Computed values

surface-bound atomic nitrogen on ruthenium (10-10), N adlayer at 4.3 at./nm² (3 at./cell), energetically preferred site of the most weakly held atom, rest of the layer still on the surface
functional: rev-vdW-DF2
largest displacement of a host atom (in the cell, from all its N atoms together): 0.19 Å
strain energy of the host lattice (in the cell, from all its N atoms together): 0.48 eV

quartz (silica) (No. 154), F–C defect pair (F<sub>O</sub>–C<sub>Si</sub>), total spin moment of 0 μB in the +1 charge state and 1 μB in the 0 charge state, with a metastable structure in the 0 charge state
functional: DD-r2SCAN
transition level above valence band (+1/0): 6.71 eV
transition level below conduction band (+1/0): 3.87 eV

CH<sub>2</sub>C(CH<sub>2</sub>)N* → CH<sub>2</sub>CN* + CH<sub>2</sub>* on Hf/N-terminated HfN(100)
functional: RPBE//rev-vdW-DF2
remark: not checked against measurements
reaction energy (each species adsorbed separately): 0.40 eV

electron-induced loss of a singly charged hydrogen cation from gas-phase SbH<sub>2</sub>(NiPr<sub>2</sub>) leaving neutral SbH(NiPr<sub>2</sub>) and 2 free electrons
functional: B2GP-PLYP-D3(BJ)//ωB97X-D3(BJ)
remark: not checked against measurements
thermochemical threshold energy at 0 K: 16.07 eV

thermal ALD of NiSi on Ni/Si-terminated NiSi(111) from Ni(acac)2, then SiH4, then H2, doses: 10 Pa for 2 s then 100 Pa for 10 s then 100 Pa for 10 s, with 5 s purges, acac: acetylacetonate
functional: a mean-field microkinetic model on RPBE//rev-vdW-DF2 (worse than guessing on published processes)
remark: this model missed its lab check; growth from the precursor alone may be false; the model has no sink for the precursor's carbon, so any that stays limits growth; saturation is unsure, as dense layers rebuild the surface; no growth of NiSi; that may be false, as this functional puts deposition too far uphill
net Ni growth per cycle (300 °C): 0.00 atoms/nm²
net Si growth per cycle (300 °C): 0.044 atoms/nm²

monoclinic HfO<sub>2</sub>(001) hydroxylated to 7.6 bridged OH groups/nm², Cl atom (in Cl4Ta; bonded to Ta; accepting an H bond from O) of the adsorbed product of the step O-H* + TaCl5 → O-TaCl4* + HCl, adsorbed at a surface density of 0.95 × 10¹⁴ per cm²
functional: r2SCAN ΔSCF on r2SCAN+rVV10 geometries
remark: not checked against measurements; the product may have lower forms
core-level Cl 2p3/2 binding-energy shift (relative to Cl bonded to Ta in gaseous TaCl5, a mean over 5 such atoms): -2.76 eV
initial-state part of the Cl 2p3/2 shift (relative to Cl bonded to Ta in gaseous TaCl5, a mean over 5 such atoms): -1.81 eV
final-state (screening) part of the Cl 2p3/2 shift (relative to Cl bonded to Ta in gaseous TaCl5, a mean over 5 such atoms): -0.95 eV

pristine Mo(110) after an uptake of 14.3 H atoms nm⁻², recoil ejection of MoH from the surface, outward-normal kick to the whole MoH group incl. shared ligands, 10 Mo-Mo, 2 Mo-H and 2 H-Mo bonds to the surface, Mo 1.08 Å below the highest atom, 0.84 nm² cell, 0 K, single trajectory at 8.426 eV recoil, departing fragment = kicked atoms plus ligands still attached, minus any that broke away
functional: r2SCAN molecular dynamics
kinetic energy of the departing fragment along the normal (at 144.26 fs): 0.68 eV
kinetic energy of the departing fragment along the normal (at 194.8 fs): 0.38 eV

α-Al<sub>2</sub>O<sub>3</sub>(1-102) (hydroxylated, terminal OH: 4.1 nm⁻², bridging OH: 4.1 nm⁻²), band of the Al-O stretch of OH bonded to Al (5 modes per cell), cell covering 1.2 square nanometres
functional: rev-vdW-DF2
remark: such values missed their lab check in r2SCAN+rVV10
harmonic wavenumber (intensity-weighted mean): 656 cm-1

H-covered Si(100)-(2×1) at 1 ML (one H per dimer atom), reaction Si-H* + SbCl3 → Si-SbCl2* + HCl (ligand exchange on a hydrogen-ended surface), cell cross-section 1.18 nm² parallel to the surface
functional: transition-state theory on r2SCAN+rVV10
remark: not checked against measurements; a lower path may exist
log10 of the rate constant of crossing the barrier in s⁻¹ (from the adsorbed state, 300 °C): -2.5
log10 of the rate constant of crossing the barrier in s⁻¹ (from the adsorbed state, 400 °C): -0.2

baddeleyite (zirconia), Sb-for-Zr substitution (Sb<sub>Zr</sub>), charge state +1, free-carrier scattering neglected, defect concentration 1 × 10²⁰ cm⁻³, T = 300 K, RTA
functional: HSE06 (partly with r2SCAN force constants) + T-matrix and Boltzmann transport
remark: the same calculation in r2SCAN missed its lab check on dopants that give free carriers; the defect's scattering is probably a little low; the host's anharmonic force constants fit less well than usual
phonon mean free path (below which 50% of the heat is carried): 21 nm

amorphous In2O3, O atom (neighbours In at 2.12 Å (which has 6 O), In at 2.15 Å (6 O), In at 2.21 Å (6 O)), defect-free, quenched sample 5
functional: HSE06 ΔSCF on r2SCAN geometries
remark: not checked against measurements; a learned potential made the glass
core-level O 1s binding-energy shift (relative to its element's mean in the defect-free film): -0.08 eV

Ti-site co-substituted CaTiO<sub>3</sub> perovskite (1 In + 1 Ta, 8-f.u. cell), energetically preferred among sampled configurations, mechanically free, P1 structure
functional: DFT-PBEsol
remark: not checked against measurements
lowest zone-center optical phonon (40-atom cell, no LO-TO splitting): 75 cm-1
highest zone-center optical phonon (40-atom cell, no LO-TO splitting): 825 cm-1

β-Si<sub>3</sub>N<sub>4</sub>(0001) with NH<sub>2</sub> and NH coverages of 6.0 and 6.0 nm⁻², band of the rock of BH2 bonded to B and N (one mode per cell) at the reacting site after the step N-H* + B2H6 → N-B2H5* + H2, cell covering 1.5 square nanometres
functional: rev-vdW-DF2
remark: such values missed their lab check in r2SCAN+rVV10; the product may have lower forms
harmonic wavenumber: 924 cm-1

zinc-blende AlAs (F-43m), Be on Al's site, charge -1, atom: Al with 4 As at 2.45 to 2.48 Å, 4.0 Å from the defect
functional: r2SCAN ΔSCF
remark: such values missed their lab check, which had only other elements; one k-point can split like atoms by about 0.3 eV
core-level Al 2p binding-energy shift (relative to the perfect crystal): -0.36 eV
initial-state part of the Al 2p shift (relative to the perfect crystal): -0.35 eV
final-state (screening) part of the Al 2p shift (relative to the perfect crystal): -0.01 eV

Sc-N bond cleavage of ScF<sub>2</sub>(H<sub>2</sub>O)-NHSc(OH)<sub>2</sub>(H<sub>2</sub>O) by aqueous H<sub>2</sub>O<sub>2</sub> on a path conserving the O-O bond of H<sub>2</sub>O<sub>2</sub>, with ScF<sub>2</sub>(H<sub>2</sub>O)-NHSc(OH)<sub>2</sub>(H<sub>2</sub>O) a cluster model of ScN, 3 additional explicit water molecules, 1 M etchant, pathway in which the metal first binds the incoming group
functional: ωB97M-V/C-PCM//B3LYP-D4
remark: this method missed its lab check; the metal has fewer neighbors than in many solids, so may react far more easily than its film; the metal may hold too few waters; ωB97M-V's barriers on metals are below measured ones; forms with a further bridge, which can be much lower, were left out
Gibbs energy barrier at 25 °C (largest rise from the reactants or any minimum reached first): 52.3 kJ/mol
log10 of the Eyring rate per bond in s⁻¹ (25 °C, 1 mol/L of etchant): 3.6

wurtzite aluminum nitride, S–Ge defect pair (S<sub>N</sub>–Ge<sub>Al</sub>), most stable geometry for each charge state
functional: DFT (r2SCAN)
remark: the pair may not be bound; not checked against measurements
transition level above valence band (+2/0): 3.25 eV
pressure coefficient of the transition level's height above the valence band (+2/0): 13 meV/GPa
pressure coefficient of the transition level's depth below the conduction band (+2/0): 29 meV/GPa